DFT results

compound & space group & system & functional & remark & result \\
\hline
iridium oxide & No. 136 & sheared by +6.75% between the [110] and [001] axes & DFT (r2SCAN) & - & mean distance to the nearest neighbour 1.960 Å; shortest distance from O to its first shell of neighbours 1.956 Å; longest distance from O to its first shell of neighbours 2.016 Å \\
ZrHf3N4 & No. 65 & constrained to the ZrTi3N4 lattice & DFT (PBEsol) & - & mean distance to the nearest neighbour 2.140 Å; mean distance from the Hf site to its 6 nearest neighbours 2.145 Å \\
Mn2BiSb3 & No. 42 & constrained to the Ti2BiSb3 lattice & DFT (r2SCAN) & - & mean distance to the nearest neighbour 2.931 Å; mean distance from the Mn site to its 10 nearest neighbours 2.940 Å \\
Ba2CdSeO6 & No. 225 & constrained to the Ba2MgSeO6 lattice & DFT (r2SCAN) & - & mean distance to the nearest neighbour 2.037 Å; mean distance from the Cd site to its 6 nearest neighbours 2.191 Å \\
Ba2SnBi2 & No. 72 & constrained to the Ba2ZnBi2 lattice & DFT (r2SCAN) & - & mean distance to the nearest neighbour 3.223 Å; mean distance from the Sn site to its 4 nearest neighbours 3.083 Å \\
AgGaSTe & No. 46 & pressurized to 4.5 GPa & hybrid DFT (HSE06) & - & mean distance to the nearest neighbour 2.488 Å; mean distance from the Ag site to its 4 nearest neighbours 2.813 Å \\
K2BaTa2O7 & No. 139 & constrained to the K2SrTa2O7 lattice & hybrid DFT (HSE06) & - & mean distance to the nearest neighbour 2.138 Å; mean distance from the Ba site to its 12 nearest neighbours 2.817 Å \\
Mg3Sc2O6 & No. 160 & constrained to the Mg3Ga2O6 lattice & hybrid DFT (HSE06) & - & mean distance to the nearest neighbour 1.923 Å; mean distance from the Sc site to its first shell of neighbours 2.036 Å \\
Sr2LaTaO6 & No. 148 & constrained to the Ca2LaTaO6 lattice & hybrid DFT (HSE06) & - & mean distance to the nearest neighbour 2.102 Å; mean distance from the Sr site to its 6 nearest neighbours 2.605 Å \\
C4H9N & No. 14 & sheared by +6.75% between the [100] and [010] axes & HSE06+D3 & - & mean distance to the nearest neighbour 1.082 Å; shortest distance from N to its first shell of neighbours 1.024 Å; longest distance from N to its first shell of neighbours 1.025 Å \\
IrPtNi3Al5 & No. 99 & +2.4% biaxial strain in (001), no Poisson relaxation & DFT (r2SCAN) & - & mean distance to the nearest neighbour 2.566 Å; shortest distance from Al to its first shell of neighbours 2.531 Å; longest distance from Al to its first shell of neighbours 3.316 Å \\
ScGeBiTe4 & - & 2D slab, both in-plane lattice constants changed by +1.5% & hybrid DFT (HSE06) & - & mean distance to the nearest neighbour 2.967 Å; height between the outermost atoms 10.47 Å; shortest distance from Sc to its first shell of neighbours 2.862 Å; longest distance from Sc to its first shell of neighbours 3.114 Å \\
Cs3KRb2Se6 & No. 44 & constrained to the Cs3KRb2S6 lattice & DFT (PBEsol) & - & mean distance to the nearest neighbour 2.850 Å; mean distance from the Se site to its first shell of neighbours 2.374 Å \\
MgCdY6Si4 & No. 123 & constrained to the MgCdY6Al4 lattice & DFT (PBEsol) & - & mean distance to the nearest neighbour 3.076 Å; mean distance from the Si site to its 8 nearest neighbours 3.069 Å \\
CoNiCu3 & No. 44 & sheared by +5.4% between the [001] and [010] axes & DFT (r2SCAN) & - & mean distance to the nearest neighbour 2.457 Å; shortest distance from Cu to its first shell of neighbours 2.460 Å; longest distance from Cu to its first shell of neighbours 2.594 Å \\
InCrFCl2 & No. 123 & magnetic moments in a 120° spiral & DFT (PBEsol) & - & mean distance to the nearest neighbour 2.436 Å \\
Ag3Cu5 & Cm & on the lattice of Ag3Al5 & DFT (r2SCAN) & - & mean distance to the nearest neighbour 2.648 Å; mean distance from the Cu site to its 12 nearest neighbours 2.810 Å \\
K2NiF4-type Rb2NiF4 & - & magnetic moments in a 120° spiral & DFT (PBEsol) & - & mean distance to the nearest neighbour 2.243 Å \\
B20 manganese monosilicide & - & +1% biaxial strain in (110), no Poisson relaxation & DFT (PBEsol) & - & mean distance to the nearest neighbour 2.280 Å; shortest distance from Si to its first shell of neighbours 2.274 Å; longest distance from Si to its first shell of neighbours 2.799 Å \\
RbKNaAs & No. 186 & constrained to the RbKNaSb lattice & DFT (PBEsol) & - & mean distance to the nearest neighbour 3.440 Å; mean distance from the As site to its 3 nearest neighbours 3.251 Å \\
Nb6Al2C & Immm & on the lattice of V6Al2C & DFT (PBEsol) & - & mean distance to the nearest neighbour 2.143 Å; mean distance from the Nb site to its first shell of neighbours 2.001 Å \\
Ca2CrSbO6 & No. 12 & uud state & DFT (PBEsol) & - & mean distance to the nearest neighbour 2.042 Å \\
Ca2Al2S5 & No. 164 & constrained to the Ca2Al2Se5 lattice & HSE06+D3 & - & mean distance to the nearest neighbour 2.436 Å; mean distance from the S site to its first shell of neighbours 2.580 Å \\
Nb4Al3 & No. 139 & +3% biaxial strain in (001), no Poisson relaxation & DFT (r2SCAN) & - & mean distance to the nearest neighbour 2.845 Å; shortest distance from Nb to its first shell of neighbours 2.828 Å; longest distance from Nb to its first shell of neighbours 3.534 Å \\
VTiCN & No. 160 & constrained to the VHfCN lattice & DFT (r2SCAN) & - & mean distance to the nearest neighbour 2.164 Å; mean distance from the Ti site to its 6 nearest neighbours 2.198 Å \\
FeCd2SeTe2 & No. 12 & constrained to the FeGe2SeTe2 lattice & DFT (PBEsol) & doubtful: the cell's symmetry or starting geometry may have kept it from a lower structure & mean distance to the nearest neighbour 2.690 Å; mean distance from the Cd site to its 6 nearest neighbours 2.875 Å \\
Pd2PtCd2O8 & C2/m & on the lattice of Pd2PtZn2O8 & DFT (r2SCAN) & - & mean distance to the nearest neighbour 1.980 Å; mean distance from the Cd site to its 5 nearest neighbours 2.177 Å \\
GaAl2As3 & No. 156 & constrained to the GaAl2P3 lattice & DFT (PBEsol) & - & mean distance to the nearest neighbour 2.363 Å; mean distance from the As site to its 4 nearest neighbours 2.365 Å \\
HgCdSTe & No. 160 & +2% biaxial strain in (0001), no Poisson relaxation & DFT (r2SCAN) & - & mean distance to the nearest neighbour 2.655 Å; shortest distance from Hg to its first shell of neighbours 2.708 Å; longest distance from Hg to its first shell of neighbours 2.844 Å \\
Ga5AlN3As3 & No. 156 & constrained to the In5AlN3As3 lattice & DFT (r2SCAN) & - & mean distance to the nearest neighbour 2.211 Å; mean distance from the Ga site to its first shell of neighbours 2.204 Å \\
Zr2Ta3Cr & No. 166 & ε = +2.4% along [1-100], all other strain components zero & DFT (r2SCAN) & - & mean distance to the nearest neighbour 2.762 Å; shortest distance from Ta to its first shell of neighbours 2.621 Å; longest distance from Ta to its first shell of neighbours 3.266 Å \\
CaFeSi2 & No. 63 & constrained to the CaFeGe2 lattice & DFT (r2SCAN) & - & mean distance to the nearest neighbour 2.594 Å; mean distance from the Si site to its first shell of neighbours 2.448 Å \\